Computed values

compound  space group  theory  Debye temperature (elastic) [K]
AlCdPSe  R3m, No. 160  DFT-PBEsol  295.6
KRbH2Cl4  I422, No. 97  DFT (LDA)  237.4
SrCaS2  R-3m  DFT-PBEsol  386.1
Be2SeTe  I-42d  DFT (LDA)  391.2
CuScSe2  C2/m, No. 12  DFT-PBEsol  302.2
LuNi4Sn  Cmmm  DFT-PBEsol  357.8
Ti2MgSrO6  Fm-3m, No. 225  DFT-PBEsol  722.6
CsBa2O6At  R-3  DFT-PBEsol  205.1
SnCdPb3Te5  R3m, No. 160  DFT-r2SCAN  159.4
Mn3CaO6  R3, No. 146  DFT-PBEsol  570.2
NbAlW10  P-1  DFT-PBEsol  364.2
TiVW2N4  Amm2  DFT-PBEsol  738.0